First-principles data

When a 2D slab of CrAlO2Cl2 [Pmm2] (2-layer) is calculated with r²SCAN, the magnetic moment is 0.50 μB per atom.
We ran PBE+D3(BJ) on a (010)-oriented BiSeI surface [Pnma] (d_slab = 8.4 Å) (remark: doubtful: it includes the strain energy of another functional's geometry) and found that its surface energy is 0.35 J/m².